Compound & Case & Theory & Remark & IR intensity per cell from the dynamic dipole normal to the surface [km/mol] \\
\hline
otherwise H-covered Si(001)-2×1 & band of the bend of GeH bonded to three Si (2 modes per cell) at the reacting site before the step I* + H* → HI(g) (at facing atoms of two dimer rows (Si-I and Ge-H)), 2.4 nm² cell & GGA-PBEsol & not checked against measurements & 0.1 \\
amorphous SiO$_2$ surface model (OH coverage = 4.1 nm⁻²) & band of the twist of CH2 bonded to C and N (mixed with the rock of CH3 bonded to C; 3 modes per cell) at the reacting site after the step O-H* + Hf(NEtMe)4 → O-Hf(NEtMe)3* + HNEtMe, cell area 1.5 nm² & rev-vdW-DF2 & not checked against measurements; one small patch, and a learned potential made the glass; the product may have lower forms & 12 \\